Computed values

formula, system, method, remark, result
a-Al₂O₃ with an OH site density of 7.2 sites/nm², "reaction [C5H7O2]* + HfCl4 → Cl* + [C5H7O2]HfCl3* at a full inhibitor layer of acetylacetone (enol) (bound by Hacac + OH* → C5H7O2* + H2O; 3.6 per nm²), 1.11 nm² cell", r2SCAN+rVV10, "not checked against measurements; a product has no bond to the surface, and might desorb; one patch of a glass that a learned potential made; the slab has a lower form", "reaction energy to the adsorbed products, relative to the separated reactants -1.87 eV"
"bare Cu(110) following iodine adsorption, 5.6 × 10¹⁴ cm⁻² I added", "reaction 1/2 I2(g) → I(surface), 0.72 nm² cell", rev-vdW-DF2//r2SCAN+rVV10, r2SCAN+rVV10 missed its lab check, "integral reaction energy at this coverage, averaged from zero coverage -1.92 eV; average ΔE of reaction over the coverage range from 2.8 per nm² to the present coverage -1.88 eV"